Computed values

Calculations on an adlayer of acac on Si-terminated NiSi2(111) (1.54 nm² cell, acac: acetylacetonate) with rev-vdW-DF2 yield a work function Φ at 2.6 nm⁻² of 3.02 eV, an average Bader charge per adsorbate at a coverage of 2.6 nm⁻² of -1.20 e, a work function Φ at 4.6 nm⁻² of 4.02 eV, an average Bader charge per adsorbate at a coverage of 4.6 nm⁻² of -0.93 e, a work function Φ at 5.2 nm⁻² of 4.58 eV and an average Bader charge per adsorbate at a coverage of 5.2 nm⁻² of -0.88 e.